Simulation summary

With r2SCAN meta-GGA, we obtain for Zr2Ni2GaBi (I-42d) an elastic constant (C11) of 239 GPa, an elastic constant (C12) of 73.1 GPa, an elastic constant (C13) of 70.8 GPa, an elastic constant (C33) of 235 GPa, an elastic constant (C44) of 68.9 GPa and an elastic constant (C66) of 69.9 GPa.
Calculations on MgCr<sub>2</sub>Sb<sub>2</sub>(PO<sub>4</sub>)<sub>4</sub> (No. 2) with r²SCAN+U and HSE06 yield a strongest infrared line of 992 cm-1, a strongest infrared line's intensity of 3195 km/mol, a total infrared intensity of 18986 km/mol and a highest polar longitudinal frequency of 1287 cm-1.